crystal; space group; case; functional; remark; result
CsRbLa2O4; P-6m2; -; PBEsol; -; Debye temperature from elastic constants 285.1 K
Ti2RhNiSb2; R3m, rhombohedral; (11-20) facet, thickness t = 4.2 Å; LDA; -; net magnetic moment μ 0.16 μB/atom
AcZn2VN4; I-42m, tetragonal; (1 0 0) facet, thickness t = 13.4 Å; SevenNet-0 (machine-learned potential); -; surface energy σ 0.94 J/m^2
Be4FeSi; F-43m, cubic; substitutional Re on the Fe site (Re_Fe), with 25% rhenium; PBEsol+DMFT; -; "largest screened d-shell local moment in the paramagnetic phase 0.136 μB; largest instantaneous d-electron local moment 1.581 μB"
BeAs2; P21/c, monoclinic; (1 0 0) facet, thickness t = 8.4 Å; r2SCAN; -; E_vac − E_CBM 3.85 eV
MnPd4; I4/m, tetragonal; (1 1 0) facet, thickness t = 4.3 Å; N12; "not the ground state; doubtful: it includes the strain energy of another functional's geometry"; surface energy σ 1.84 J/m^2
Cs3RbCa2H8; Amm2, orthorhombic; -; HSE06; -; ΔE_f -0.37 eV/atom
Rb2ReI6; Fm-3m, cubic; (1 1 1) facet, thickness t = 6.5 Å; HSE06; not the ground state; calculated band gap 2.32 eV
CsLaPbF6; P3; neutral F vacancy (4-fold site), 27-atom cell; r²SCAN+rVV10; -; "total magnetization of the cell 1 μB; largest atomic spin magnetic moment 0.121 μB"
LaCuRhGe2; I-4m2; (100) surface, 8.4 Å film; PET-OMAD-S (machine-learned potential); -; surface energy σ 1.10 J/m^2
Cd5SSeTe3; R3m, rhombohedral; (11-20) facet, thickness t = 4.4 Å; r2SCAN; -; surface energy σ 0.23 J/m^2
AlSn4; Ccce, orthorhombic; (0 0 1) facet, thickness t = 9.9 Å; HSE06; -; density of states within about 0.2 eV of the Fermi energy 0.373 states/eV per atom
ZrTiTa2Si8; Amm2, orthorhombic; neutral interstitial H atom (H_i), 36-atom host supercell; r²SCAN+SOC; -; density of states within about 0.4 eV of the Fermi energy 0.393 states/eV per atom
PtAg3; P-6m2, hexagonal; substitutional Pd on the Pt site (Pd_Pt), substitution level 1/9; HISS; -; density of states within about 0.4 eV of the Fermi energy 0.265 states/eV per atom
Ga3Al3P4As2; Cm, monoclinic; neutral Ga-on-As antisite defect (Ga_As) (site 2 of 2), relative to the pure elements, supercell of 36 atoms; r²SCAN+D3(BJ)-ATM; doubtful: it includes the strain energy of another functional's geometry; formation enthalpy 3.04 eV
HfZr4MoN6; P3m1; W substituting for Zr (site 1 of 4), 1 in 16; PBEsol; -; substitution energy E_sub 2.73 eV